Simulation summary

r2SCAN molecular dynamics gives one impact of a neutral 50 eV Xe atom on bare monoclinic HfO2(-111) slab (0 K slab, normal-incidence trajectory whose line lies 0.80 Å from O 1.2 Å under the top and 1.59 Å from Hf 1.2 Å under the top, taken at the projectile's force maximum) (remark: one trajectory, not a mean) a force acting on the projectile of 39.6 eV/Å, a projectile–Hf nearest-neighbor distance of 1.95 Å, a depth of the incident particle beneath the highest host atom (negative when above) of 0.22 Å and a kinetic energy (KE) of the impinging particle of 21.22 eV.